First-principles data

Ag2Cd2InGa (Pm) (+3.6% biaxial strain in the (001) plane) was studied in r2SCAN, where its density of states within about 0.2 eV of the Fermi level equals 0.330 states/eV per atom, its energy relative to the unstrained cell equals 12.46 meV/atom and its mean in-plane stress, positive in tension equals 2.458 GPa.
Mn$_4$Pd$_5$ (I4/mmm) was studied in HSE03 (remark: not the ground state), where its density of states within about 0.2 eV of the Fermi level equals 0.286 states/eV per atom, its spin polarisation near the Fermi level equals -15.73 % and its largest spin moment on one atom equals 4.365 μB.
Within PBEsol, Y3Pd2In3 (P-62m) (-1.6% biaxial strain in the (0001) plane) is found to have a density of states within about 0.2 eV of the Fermi level of 0.655 states/eV per atom and a mean in-plane stress, positive in tension of -1.770 GPa.
Within MVS, RuCoNi$_2$ (Imm2) is found to have a density of states within about 0.2 eV of the Fermi level of 0.949 states/eV per atom, a mean Fermi velocity of 2.964 10⁵ m/s, a spin polarisation near the Fermi level of -54.35 % and a largest spin moment on one atom of 1.903 μB.
TaMoAuAl$_5$ (Pmm2) (biaxially strained by -0.5% in the (100) plane) was studied in r²SCAN+SOC, where its density of states within about 0.2 eV of the Fermi level equals 0.290 states/eV per atom.
VB2 (R-3m) (on the lattice of CrB2) was studied in r2SCAN, where its density of states within about 0.2 eV of the Fermi level equals 0.153 states/eV per atom.
TiNiSi3 (Cmmm) (on the lattice of ZrNiSi3) was studied in AM05, where its density of states within about 0.2 eV of the Fermi level equals 0.315 states/eV per atom.
Au$_2$Cu (Cmcm) was studied in WC, where its density of states within about 0.2 eV of the Fermi level equals 0.281 states/eV per atom.
Within PBEsol, MgVRh$_4$Ga$_2$ (P4/mmm) is found to have a density of states within about 0.2 eV of the Fermi level of 0.803 states/eV per atom, a spin polarisation near the Fermi level of 50.49 %, a largest spin moment on one atom of 0.552 μB, a magnetocrystalline anisotropy (positive for an easy axis) of 0.036 meV/atom, a magnetocrystalline anisotropy per volume (positive for an easy axis) of 0.421 MJ/m³ and an orbital moment of the most magnetic element of -0.008 μB.
Within PBEsol, Rh$_5$Ni$_2$ (I4/mmm) (pressure: 6 GPa) is found to have a density of states within about 0.2 eV of the Fermi level of 1.532 states/eV per atom and a largest spin moment on one atom of 0.004 μB.
Ca$_2$Rh$_3$Zn (R$\bar{3}$m) was studied in WC, where its density of states within about 0.2 eV of the Fermi level equals 0.900 states/eV per atom.
Within LDA, W$_2$Si$_3$C$_5$ (Imm2) (+3% axial strain in the [010] direction) (remark: doubtful: the cells may differ in a second way, such as a distortion that only some of them made, so their differences needn't come from the stated change) is found to have a density of states within about 0.2 eV of the Fermi level of 0.571 states/eV per atom, an energy relative to the unstrained cell of 10.26 meV/atom and a uniaxial stress, positive in tension of -0.587 GPa.
Within rMS-RPBEl, NbW$_2$B$_6$ (R$\bar{3}$m) is found to have a density of states within about 0.2 eV of the Fermi level of 0.318 states/eV per atom.
Ti$_2$Si$_2$WC$_5$ (P3m1) was studied in WC, where its density of states within about 0.2 eV of the Fermi level equals 0.382 states/eV per atom.
Within LDA (VWN), AgTmS$_2$ (R$\bar{3}$m) (in the KTmS$_2$ lattice) is found to have a density of states within about 0.2 eV of the Fermi level of 3.773 states/eV per atom, a mean Fermi velocity of 0.421 10⁵ m/s, a spin polarisation near the Fermi level of -90.22 % and a largest spin moment on one atom of 1.564 μB.
Within r2SCAN, IrRhSi$_2$ (P2$_1$/m) ((010)-plane biaxial strain: +1%, cell clamped out of plane) (remark: doubtful: the average over energy may be far from the value at the Fermi level itself, and can even change the other way) is found to have a density of states within about 0.2 eV of the Fermi level of 0.321 states/eV per atom.
Nb$_4$Mo (I4/m) was studied in r2SCAN, where its density of states within about 0.2 eV of the Fermi level equals 1.120 states/eV per atom.
Within MN12-SX, fcc Ir (Fm$\bar{3}$m) (biaxially strained by -3% in the (110) plane) is found to have a density of states within about 0.2 eV of the Fermi level of 0.606 states/eV per atom and a mean Fermi velocity of 10.86 10⁵ m/s.
Within r2SCAN, ScRhCoGe (F-43m) (at 15 GPa) is found to have a density of states within about 0.2 eV of the Fermi level of 0.276 states/eV per atom, a mean Fermi velocity of 5.234 10⁵ m/s, a spin polarisation near the Fermi level of 87.05 % and a largest spin moment on one atom of 1.129 μB.
LuCoGa5 (P4/mmm) (+1.6% uniaxial strain along [110]) was studied in PBEsol, where its density of states within about 0.2 eV of the Fermi level equals 0.279 states/eV per atom, its energy relative to the unstrained cell equals 1.513 meV/atom and its uniaxial stress, positive in tension equals 2.001 GPa.
Within OFR2, ReVS₄ (R3m, #160) is found to have a density of states within about 0.2 eV of the Fermi level of 0.871 states/eV per atom.
D022 VPt$_3$ (I4/mmm) was studied in r2SCAN, where its density of states within about 0.2 eV of the Fermi level equals 0.765 states/eV per atom, its mean Fermi velocity equals 3.948 10⁵ m/s, its spin polarisation near the Fermi level equals 43.03 % and its largest spin moment on one atom equals 1.295 μB. Measurements on VPt3 (phase not stated) find an ordered moment of 1 μB (for V, 1.7 K, atomically ordered).
Within vdW-DF-cx, Sc$_2$ZrCo$_3$ (P4/mmm) (remark: doubtful) is found to have a density of states within about 0.2 eV of the Fermi level of 0.712 states/eV per atom and a spin polarisation near the Fermi level of 9.79 %.
HfZr$_2$C$_2$ (P3m1) was studied in r²SCAN-L, where its density of states within about 0.2 eV of the Fermi level equals 0.251 states/eV per atom.